Computed values

At the HISS level, C on Si's site next to Hf on Si's site in beta-Si3N4 [P63/m] (net spin 1 μB at charge +1 and 0 μB at charge 0, in a metastable form at charge 0) (remark: such values missed their lab check) shows a ΔE_rel at q = +1, initial geometry q = 0 of 1.04 eV, a S (q = +1, from the q = 0 geometry) of 22, an energy of the effective phonon mode at charge +1, 1D configuration coordinate for the +1/0 transition of 41 meV, a ΔE_rel at q = 0, initial geometry q = +1 of 1.09 eV, a S (q = 0, from the q = +1 geometry) of 22 and an energy of the effective phonon mode at charge 0, 1D configuration coordinate for the +1/0 transition of 44 meV.

At the r²SCAN level, a C-for-Al substitution in alpha-Al2O3 [No. 167] (total magnetic moment 2 μB for q = +3 and 1 μB for q = +2) (remark: one charge would lose its carrier to a band; from an extrapolated curve; such values missed their lab check) shows a ΔE_rel at q = +3, initial geometry q = +2 of 0.69 eV and a S (q = +3, from the q = +2 geometry) of 11.

According to HISS, the N-N pair (N_O–N_O) in monoclinic HfO2 (on O bonded to 3 Hf at 2.08 Å on average and O bonded to 3 Hf at 2.08 Å on average, magnetization 2 μB per cell at charge +2 and 1 μB per cell at charge +1) (remark: the spin is unsure; such values missed their lab check) has a ΔE_rel at q = +2, initial geometry q = +1 of 1.40 eV, a S (q = +2, from the q = +1 geometry) of 34, an energy of the effective phonon mode at charge +2, 1D configuration coordinate for the +2/+1 transition of 37 meV, a ΔE_rel at q = +1, initial geometry q = +2 of 1.34 eV, a S (q = +1, from the q = +2 geometry) of 33 and an energy of the effective phonon mode at charge +1, 1D configuration coordinate for the +2/+1 transition of 36 meV.

According to HSE06, the vacancy-F pair (V_Si–F_i) in 4H-SiC [No. 186] (at the k site of Si, total magnetic moment 1 μ_B for q = -2 and 0 μ_B for q = -3) (remark: such values missed their lab check) has a ΔE_rel at q = -2, initial geometry q = -3 of 0.40 eV, a S (q = -2, from the q = -3 geometry) of 7.6, an energy of the effective phonon mode at charge -2, 1D configuration coordinate for the -2/-3 transition of 46 meV, a ΔE_rel at q = -3, initial geometry q = -2 of 0.44 eV, a S (q = -3, from the q = -2 geometry) of 8.2 and an energy of the effective phonon mode at charge -3, 1D configuration coordinate for the -2/-3 transition of 47 meV.

According to DD-r2SCAN, Ni on Cd's site in zinc-blende CdTe [F-43m] (net spin 2 μB at charge 0 and 1 μB at charge -1) (remark: such values missed their lab check) has a ΔE_rel at q = 0, initial geometry q = -1 of 0.17 eV, a S (q = 0, from the q = -1 geometry) of 16, an energy of the effective phonon mode at charge 0, 1D configuration coordinate for the 0/-1 transition of 9 meV, a ΔE_rel at q = -1, initial geometry q = 0 of 0.17 eV, a S (q = -1, from the q = 0 geometry) of 16 and an energy of the effective phonon mode at charge -1, 1D configuration coordinate for the 0/-1 transition of 9 meV.

According to HSE06, the vacancy-Li pair (V_Ge–Li_i) in diamond-cubic Ge [No. 227] (total magnetic moment 2 μB for q = -1 and 1 μB for q = -2) (remark: the spin is unsure; less sure for a partly filled level; depends on the cell's size; such values missed their lab check) has a ΔE_rel at q = -1, initial geometry q = -2 of 0.04 eV, a S (q = -1, from the q = -2 geometry) of 2.9, an energy of the effective phonon mode at charge -1, 1D configuration coordinate for the -1/-2 transition of 14 meV, a ΔE_rel at q = -2, initial geometry q = -1 of 0.05 eV, a S (q = -2, from the q = -1 geometry) of 3.3 and an energy of the effective phonon mode at charge -2, 1D configuration coordinate for the -1/-2 transition of 16 meV.

At the HISS level, an Al-vacancy complex (Al_C–V_C) in C [No. 227] (total magnetic moment 1 μB for q = 0 and 2 μB for q = -1) (remark: such values missed their lab check) shows a ΔE_rel at q = 0, initial geometry q = -1 of 0.44 eV, a S (q = 0, from the q = -1 geometry) of 7.5, an energy of the effective phonon mode at charge 0, 1D configuration coordinate for the 0/-1 transition of 60 meV, a ΔE_rel at q = -1, initial geometry q = 0 of 0.25 eV, a S (q = -1, from the q = 0 geometry) of 4.5 and an energy of the effective phonon mode at charge -1, 1D configuration coordinate for the 0/-1 transition of 56 meV.

At the DD-r2SCAN level, Al on Si's site next to Al on Si's site in diamond cubic Si [Fd-3m] (net spin 1 μB at charge -1 and 0 μB at charge -2) (remark: the pair isn't bound at some charges; such values missed their lab check) shows a ΔE_rel at q = -1, initial geometry q = -2 of 0.18 eV, a S (q = -1, from the q = -2 geometry) of 6.3, an energy of the effective phonon mode at charge -1, 1D configuration coordinate for the -1/-2 transition of 29 meV, a ΔE_rel at q = -2, initial geometry q = -1 of 0.19 eV, a S (q = -2, from the q = -1 geometry) of 5.9 and an energy of the effective phonon mode at charge -2, 1D configuration coordinate for the -1/-2 transition of 33 meV.